DFT results

Crystal  Symmetry  Method  Volume [Å³/atom]
tetragonal Ni₅PtAl₂  I4/mmm  PET-OMat-S (machine-learned potential)  12.0